CuPd4Mo in Pmmm; r2SCAN; formation energy: -0.1 eV/atom
Cu6Zn3Ga in P21/m; r2SCAN; formation energy: -0.1 eV/atom